Within HSE, the point defect I_Se in rhombohedral AgCu8Se6 (R-3) (1 in 12) (remark: doubtful: the cells may differ in a second way, such as a distortion that only some of them made, so their differences needn't come from the stated change) is found to have a substitution energy of -0.59 eV. rhombohedral BaI6InSrTl (R3) was studied in GGA-PBEsol, where its bulk modulus equals 15 GPa. Si substituting for Ge in Sc3GeTe2 (C2/c) (1 in 6) was studied in r²SCAN, where its a equals 7.145 Å, its b equals 12.19 Å, its lattice constant c equals 7.035 Å, its avg. dopant–NN distance (6 neighbors) equals 2.731 Å and its ΔV/V (per-atom volumes) equals -0.077 %. Within r²SCAN, the orthorhombic In4PtSr(110) surface (Cmcm) (8.8 Å film) is found to have a surface energy γ of 0.84 J/m2. The point defect Si_As in tetragonal AsMnPd5 (P4/mmm) (1 in 4) was studied in GGA-PBEsol, where its substitution energy equals -0.83 eV. rhombohedral CTiV (R3m) was studied in PBEsol+DMFT, where its long-time d-shell moment in the paramagnet (maximum over sites) equals 0.234 μ_B, its largest instantaneous d-electron local moment equals 1.822 μ_B and its quasiparticle mass enhancement equals 1.224. Within HISS, the orthorhombic CaMnOS(100) surface (Cmc21) (7.5 Å film) (remark: not the ground state) is found to have a magnetic moment per atom of 1.25 μ_B/atom. trigonal Al2As3GaIn3Sb3 (P31m) was studied in HSE, where its cell volume per atom equals 28.6 Å³ per atom. Within r²SCAN, the rhombohedral CdHgSeTe(11-20) surface (R3m) (6.7 Å film) is found to have a surface energy γ of 0.23 J/m2. The point defect Rh_Pt (site 3 of 3) in tetragonal AlPt3 (P4/mbm) (1 in 24) was studied in GGA-PBEsol, where its DOS within ~0.4 eV of E_F equals 0.568 states/eV per atom. The neutral point defect In_Pd in tetragonal GeInPd4Pt (P4/mmm) (28-atom cell, from the pure elements) was studied in HSE (remark: doubtful: it includes the strain energy of another functional's geometry), where its E_form equals 0.21 eV. Within GGA-PBEsol, the neutral point defect V_Ta in M'-LuO4Ta (24-atom cell) is found to have a computed largest spacing between adjacent energy levels near the Fermi level of 2.988 eV and a computed occupied-unoccupied gap of 0.000 eV.